First-principles data

transition-state theory on optB88-vdW//r²SCAN+rVV10 predicts that the reaction O-H* + RuCpEt(CO)2 → O-RuEt(CO)2* + CpH (RuCpEt(CO)2 = dicarbonyl(cyclopentadienyl)(ethyl)ruthenium) at a full inhibitor layer of bis(dimethylamino)dimethylsilane (bound by SiMe2(NMe2)2 + H* → SiC4H12N* + C2H7N; 2.1 per nm²), less one molecule per cell, on a-SiO2 with a surface OH coverage of 4.1 per nm² (lateral cell area 1.45 nm², under 10 Pa of gas) (remark: not checked against measurements; one patch of a glass that a learned potential made; the reference layer relaxed to a lower form; the slab has a lower form; with estimated vibrations) has a log10 of the rate constant from the adsorbed state in s⁻¹ at 250 °C of -6.4. rev-vdW-DF2//r²SCAN+rVV10 predicts that the reaction MoCl5 → MoCl4* + Cl* (opening one of the surface's Si-Ge bonds) on H-terminated Si0.5Ge0.5(100)-(2×1) (one H per dimer atom) (lateral cell area: 1.22 nm²) (remark: r2SCAN+rVV10 missed its lab check on barriers; a higher saddle may lie on the way; its electronic state is in doubt; one random arrangement of the alloy; other bonds change too) has an activation energy from the adsorbed state of 1.00 eV and an apparent activation energy relative to the separated reactants of 0.20 eV. ωB97M-V//r²SCAN+rVV10 gives Mo(CO)6 adsorbed on a full inhibitor layer of trimethoxy(phenyl)silane (bound by SiPh(OMe)3 + H* → SiC8H11O2* + CH4O; 1.8 per nm²) on a-Al2O3 with a surface OH coverage of 7.2 per nm² (lateral cell area: 1.11 nm²) (remark: not checked against measurements; one patch of a glass that a learned potential made; the slab has a lower form) an adsorption energy for molecular (undissociated) adsorption, negative if favorable of -0.72 eV. transition-state theory on r²SCAN+rVV10 predicts that the reaction [C4H9S]* + SiH3(NiPr2) → NiPr2* + [C4H9S]SiH3 (SiH3(NiPr2) = (diisopropylamino)silane) at a full inhibitor layer of butanethiol (bound by BuSH → C4H9S* + ½ H2; 6.1 per nm²), less one molecule per cell, on clean W(110) (lateral cell area 1.48 nm², under 10 Pa of gas) (remark: not checked against measurements; from a constrained structure, not a true saddle; the reference layer relaxed to a lower form; with estimated vibrations) has a log10 of the forward prefactor in s⁻¹ at 250 °C, with the adsorbed state as the initial state of 12.0 and a log10 of the rate constant from the adsorbed state in s⁻¹ at 250 °C of -15.4. r²SCAN+rVV10 gives a full inhibitor layer of CF3C2H4SH (bound by CF3C2H4SH → C3H4SF3* + ½ H2) on clean Cu(111) (6.1 molecules per nm² in a 1.48 nm² surface cell) (remark: this method missed its lab check on layers' densities and losses) a mean per-molecule reaction energy (ΔE) of -1.46 eV. transition-state theory on rev-vdW-DF2//r²SCAN+rVV10 gives the reaction HfCl4 → HfCl3* + Cl* at a full inhibitor layer of butanethiol (bound by BuSH + OH* → C4H9S* + H2O; 5.5 per nm²) on hydroxylated wurtzite ZnO(0001), with 5.6 bridging OH per nm² (1.44 nm² cell, gas at 10 Pa) (remark: not checked against measurements; a higher saddle may lie on the way; an unconfirmed saddle; in the adsorbed product the ligand only bridges to the surface; other bonds change too; the polar slab has an unscreened field; the product can fall back, so it assumes a further step that takes 1 s; with estimated vibrations) a log10 of the net turnover frequency in s⁻¹ at 150 °C, neglecting competing reactions of -38.0, a log10 of the net turnover frequency in s⁻¹ at 250 °C, neglecting competing reactions of -33.3 and a log10 of the net turnover frequency in s⁻¹ at 350 °C, neglecting competing reactions of -30.1. HSE06-D3(BJ)//r²SCAN+rVV10 predicts that the reaction N-H* + HfCp(NMe2)3 → N-Hf(C5H5)(NMe2)2* + HNMe2 (HfCp(NMe2)3 = (cyclopentadienyl)tris(dimethylamido)hafnium) on β-Si3N4(0001) with 6.0 Si-H and 6.0 NH per nm² (1.50 nm² cell) (remark: not checked against measurements) has a reaction energy from the separated reactants to the separated products of -0.24 eV. HSE06-D3(BJ)//r²SCAN+rVV10 predicts that the reaction Hf(NMe2)4 → HfC8H24N4(H)* (in which the surface's O-H bond parts, with what it took from the surface in brackets; Hf(NMe2)4 = tetrakis(dimethylamido)hafnium) at a full inhibitor layer of imidazole (bound by imidazole + OH* → C3H3N2* + H2O; 3.3 per nm²) on a-HfO2 with a surface OH coverage of 6.7 per nm² (lateral cell area: 1.19 nm²) (remark: not checked against measurements; from a constrained structure, not a true saddle; one patch of a glass that a learned potential made; the true top may be higher) has an apparent activation energy relative to the separated reactants of -1.20 eV. transition-state theory on rev-vdW-DF2//r²SCAN+rVV10 gives the reaction Ru(cymene)(chd) → Ru(chd)* + cymene* (Ru(cymene)(chd) = (1,3-cyclohexadiene)(p-cymene)ruthenium) on clean Mo(110) (lateral cell area 1.12 nm², under 10 Pa of gas) (remark: this method missed its lab check on sticking probabilities; a higher saddle may lie on the way; crowded by its periodic images; the adsorbed molecule has a nearly broken bond; with estimated vibrations) a log10 of the rate constant from the adsorbed state in s⁻¹ at 250 °C of -9.9. optB88-vdW//r²SCAN+rVV10 gives the reaction Ru(PhEt)(Et-chd) → C16H21Ru* + H* (by C-H scission, and then H2O leaves to the gas, taking the surface's OH with it; Ru(PhEt)(Et-chd) = (1-ethyl-1,4-cyclohexadiene)(ethylbenzene)ruthenium) on wurtzite CoO(0001) with 5.7 bridging OH per nm² (a model of cobalt's native oxide) (1.40 nm² cell) (remark: r2SCAN+rVV10 missed its lab check on barriers; a lower path may exist; crowded by its periodic images; this method nearly closes the oxide's gap) an activation energy from the adsorbed state of 1.37 eV. transition-state theory on HSE06-D3(BJ)//r²SCAN+rVV10 predicts that the reaction MoOF3* + H2 → MoHOF2* + HF on AlN(0001) with θ(NH2) = 0.75 and θ(NH3) = 0.25 on top-layer Al, holding the chemisorbed fragment from N-H* + MoOF4 → N-MoOF3* + HF (lateral cell area 1.00 nm², under 10 Pa of gas) (remark: not checked against measurements; the polar slab has an unscreened field; the precursor's own reaction is doubtful; the reference surface relaxed to a lower form) has a log10 of the net turnover frequency in s⁻¹ at 150 °C, neglecting competing reactions of -13.5, a log10 of the net turnover frequency in s⁻¹ at 250 °C, neglecting competing reactions of -10.5, a log10 of the net turnover frequency in s⁻¹ at 350 °C, neglecting competing reactions of -8.4 and a log10 of the net turnover frequency in s⁻¹ at 450 °C, neglecting competing reactions of -6.9. transition-state theory on optB88-vdW//r²SCAN+rVV10 gives MoO2Cl2 adsorbed on a full inhibitor layer of 2,2,6,6-tetramethyl-3,5-heptanedione (enol) (bound by Hthd → C11H19O2* + ½ H2; 1.7 per nm²), less one molecule per cell, on bare TiN(100) (1.78 nm² cell, gas at 10 Pa) (remark: not checked against measurements; its electronic state is in doubt; with estimated vibrations) a log10 of the equilibrium fractional coverage by the intact molecule at 400 °C, ignoring reactions of 0.0. r²SCAN+rVV10 gives the reaction MoO2Cl2 → MoO2Cl* + Cl* at a full inhibitor layer of butanethiol (bound by BuSH → C4H9S* + ½ H2; 7.0 per nm²), less one molecule per cell, on clean Rh(111) (lateral cell area: 0.99 nm²) (remark: r2SCAN+rVV10's magnetism here may be an artefact; the reference layer relaxed to a lower form) a Mo–Cl distance between the reacting atoms in the transition state of 2.82 Å, a Mo–Rh distance between the reacting atoms in the transition state of 2.85 Å and a Cl–Rh distance between the reacting atoms in the transition state of 2.35 Å. transition-state theory on rev-vdW-DF2//r²SCAN+rVV10 gives the reaction SiH2(NEt2)2 → C8H21N2Si* + H* (by C-H scission; SiH2(NEt2)2 = bis(diethylamino)silane) at a full inhibitor layer of butanethiol (bound by BuSH → C4H9S* + ½ H2; 5.7 per nm²) on clean Ru(0001) (lateral cell area 1.57 nm², under 10 Pa of gas) (remark: not checked against measurements; a higher saddle may lie on the way; an unconfirmed saddle; assumes that the H is carried off; the inhibitors move aside, over an unknown barrier; with estimated vibrations) a log10 of the net turnover frequency in s⁻¹ at 150 °C, neglecting competing reactions of -34.4, a log10 of the net turnover frequency in s⁻¹ at 250 °C, neglecting competing reactions of -28.5 and a log10 of the net turnover frequency in s⁻¹ at 350 °C, neglecting competing reactions of -24.5. ωB97M-V//r²SCAN+rVV10 gives the reaction C4H10O3P* + H2O → BuPO3H2 + OH* at a full inhibitor layer of butylphosphonic acid (bound by BuPO3H2 + OH* → PC4H10O3* + H2O; 3.4 per nm²) on amorphous MoO3 with 4.1 OH per nm² (a model of molybdenum's native oxide) (1.46 nm² cell) (remark: r2SCAN+rVV10 missed its lab check on layers' densities and losses; one patch of a glass that a learned potential made) a reaction energy from the separated reactants to the separated products of 1.14 eV. RPBE//r²SCAN+rVV10 predicts that the reaction CoCp(CO)2 → Co(CO)2* + C5H5* (CoCp(CO)2 = dicarbonyl(cyclopentadienyl)cobalt) on bare Co(0001) (0.84 nm² cell) (remark: r2SCAN+rVV10 missed its lab check on barriers; a higher saddle may lie on the way; a lower path may exist; a structure isn't fully relaxed; an unconfirmed saddle; other bonds change too) has an activation energy from the adsorbed state of 0.77 eV, an apparent activation energy relative to the separated reactants of 0.21 eV and a maximum barrier from a local minimum on the reaction path of 0.03 eV.